Simulation summary

r²SCAN run on F2LiNa [No. 227] finished: r²SCAN percentage of the remaining modes' thermal expansion offset at 300 K by modes that stiffen with increasing volume = 0.0 %